Simulation summary

compound & symmetry & case & method & result \\
\hline
HfNbC₂ & P6₃/mmc, #194 & neutral vacant C site & DFT (r2SCAN) & energy of a vacancy of the most electronegative element 0.35 eV; change of the net moment by a vacancy 0.00 μB \\
Ag₁₅ZnTiP₁₅N₃₂ & I4̄, #82 & - & r2SCANh & density 6.21 g/cm³; energy above competing phases 132 meV/atom \\
Pb₅Sn₅Se₉S & Cm, #8 & - & vdW-DF3-opt2 & exfoliation energy 31.2 meV/Å² \\
LaPb₆Bi & Fm3̄m, #225 & - & DFT (r2SCAN) & bulk modulus 47 GPa \\